rhombohedral beta-CuCNS, Br replacing S (Br(S)), 1 in every 8 substituted by DFT-r2SCAN => ΔE_sub 3.4 eV
YLiFr₂At₆ in Fm3̄m, S replacing At (S(At)), 1 in every 24 substituted by DFT-r2SCAN => ΔE_sub 1.7 eV
GaMg₂PN₄ in Pmn2₁, S replacing N (S(N)) (site 3 of 3), 1 in every 16 substituted by DFT-PBEsol => ΔE_sub 2.4 eV
Cu₄PtTi in F4̄3m, Sc replacing Ti (Sc(Ti)), 1 in every 4 substituted by DFT-HSE06 => ΔE_sub -0.9 eV
A15 SnV₃, In replacing vanadium (In(V)), 1 in every 24 substituted by MACE-MPA-0 (machine-learned potential) => ΔE_sub 1.2 eV
NiFeCaSi₂ in I4̄m2, Cr replacing Fe (Cr(Fe)), 1 in every 5 substituted by DFT-HSE06 (remark: doubtful) => ΔE_sub -3.0 eV
CuInS2 in R3m, P substituting for S (next to 1 Cu and 3 In), 1 in 14 by PBEsol+D3(BJ) (remark: doubtful: it includes the strain energy of another functional's geometry) => ΔE_sub 0.8 eV
Sn₂CaO₄ in Imma, Ge replacing Sn (Ge(Sn)) (6-fold site), 1 in every 8 substituted by DFT (LDA) (remark: doubtful: it includes the strain energy of another functional's geometry) => ΔE_sub 0.0 eV
MoW₄Nb in C2/m, Ta replacing W (Ta(W)) (next to 2 Mo, 1 Nb and 5 W), 1 in every 24 substituted by SOGGA (remark: doubtful: it includes the strain energy of another functional's geometry) => ΔE_sub -0.2 eV
InAl6Sb7 in R3m, Ga substituting for In, 1 in 4 by DFT (LDA) (remark: doubtful: it includes the strain energy of another functional's geometry) => ΔE_sub -0.2 eV
Zn3Al in P4/mmm, Ag substituting for Zn (next to 4 Al and 8 Zn), 1 in 24 by PET-OMat-S (machine-learned potential) => ΔE_sub -0.1 eV
Pd₃Se₄ in P1̄, I replacing Se (I(Se)) (5-fold site), 1 in every 20 substituted by PET-OMAD-S (machine-learned potential) => ΔE_sub 0.6 eV
TlFe₂S₂ in I4/mmm, Mn replacing Fe (Mn(Fe)), 1 in every 10 substituted by DFT-PBEsol => ΔE_sub -0.1 eV
Ag₃PS₄ in Pmn2₁, Ge replacing Ag (Ge(Ag)) (site 1 of 2), 1 in every 12 substituted by DFT-r2SCAN => ΔE_sub 1.5 eV
Ag₂Mg₁₃ in P1̄, Cu replacing Ag (Cu(Ag)), 1 in every 6 substituted by DFT-r2SCAN => ΔE_sub 0.4 eV
HgCdTe₂ in P3m1, S replacing Te (S(Te)) (site 4 of 6), 1 in every 24 substituted by DFT-r2SCAN => ΔE_sub 0.2 eV
orthorhombic CuGeO₃, Pt replacing Ge (Pt(Ge)), 1 in every 8 substituted by mBEEF (remark: not the ground state; doubtful: it includes the strain energy of another functional's geometry) => ΔE_sub 7.8 eV
Pd₃Ca₄Sb₈ in P4̄m2, Cd replacing Pd (Cd(Pd)) (site 2 of 3), 1 in every 6 substituted by mBEEF (remark: doubtful: it includes the strain energy of another functional's geometry) => ΔE_sub 1.4 eV
Cu2ZnSnSe3Te in Cm, P substituting for Te, 1 in 4 by r²SCAN+rVV10 (remark: doubtful: it includes the strain energy of another functional's geometry) => ΔE_sub 0.4 eV
delafossite CoPdO₂ in R3̄m, Y replacing Pd (Y(Pd)), 1 in every 7 substituted by DFT-PBEsol => ΔE_sub -3.7 eV
In₄P₂AsSb in I4̄, Se replacing P (Se(P)) (site 1 of 2), 1 in every 10 substituted by PET-OMat-S (machine-learned potential) => ΔE_sub -0.6 eV
Pd₅ZrAs in P4/mmm, Ta replacing Zr (Ta(Zr)), 1 in every 4 substituted by MACE-MPA-0 (machine-learned potential) => ΔE_sub 1.6 eV
Mg₁₅Sb in P6̄m2, Cu replacing Mg (Cu(Mg)) (site 2 of 5), 1 in every 45 substituted by DFT-PBEsol => ΔE_sub 0.3 eV
Ga₃Cu₄MgCa₂ in C222, Au replacing Cu (Au(Cu)) (site 2 of 3), 1 in every 12 substituted by DFT-r2SCAN => ΔE_sub -0.6 eV